formula & space group & system & theory & DOS within ~0.2 eV of E_F [states/eV per atom] & energy relative to the FM-initialized state [meV per Cr atom] \\
\hline
Cr2Pd3Pt5 & Pm & ISPIN = 1 & HSE12s & 0.663 & 2826 \\